{"formula": "Al3 La2 Si1 Zn4", "sg": "C222, no. 21", "xc": "vdW-DF2", "density of states N(E) averaged over approximately EF ± 0.4 eV [states/eV per atom]": 0.297}
{"formula": "Ba3 Fe1 O9 Sn2", "sg": "P-3m1, no. 164", "xc": "HSE06", "density of states N(E) averaged over approximately EF ± 0.4 eV [states/eV per atom]": 0.080, "spin polarization around the Fermi energy [%]": 98.86, "max. atomic spin moment ms [μ_B]": 3.776}
{"formula": "Nb2 Pd9 Y1", "sg": "I4/mmm, no. 139", "case": "Zn_Pd (site 1 of 4), 1 in every 18 substituted", "xc": "r2SCAN", "substitution energy E_sub [eV]": 0.81}
{"formula": "O4 Sb1 Ta1", "sg": "Pnna, no. 52", "case": "N_O (2-fold site), 6.25% N doping", "xc": "HSE06", "remark": "doubtful: two programs disagree under PBEsol", "unit-cell edge length b [Å]": 11.98}
{"formula": "Cu1 La1 Rh1 Zn1 (11-20)", "sg": "R3m, no. 160", "case": "8.5-Å-thick slab", "xc": "MS-PBEl", "density of states N(E) averaged over approximately EF ± 0.2 eV [states/eV per atom]": 0.586}
{"formula": "Ag1 Lu1 Sn1", "sg": "P63mc, no. 186", "xc": "r2SCAN", "ΔHf [eV atom⁻¹]": -0.56}
{"formula": "Ni1 Pd3 Se8", "sg": "C2/m, no. 12", "case": "Cl_Se (site 2 of 3), 1 in every 24 substituted", "xc": "OFR2", "remark": "doubtful: it includes the strain energy of another functional's geometry", "substitution energy E_sub [eV]": -0.20}
{"formula": "W2TiMoS8", "sg": "P3m1", "case": "neutral S vacancy (site 6 of 8), 48-atom cell, from the pure elements", "xc": "rVV10", "ΔEf [eV]": 3.40}